Calculated properties

Calculations on rhombohedral AlCu intermetallic (#166) with DFT (PBE) yield a near-Fermi-level density of states (DOS, window half-width ≈ 0.2 eV) of 0.313 states/eV per atom, an average vF of 9.731 10⁵ m/s and a structural energy difference relative to the C2/m form of 101.1 meV atom⁻¹.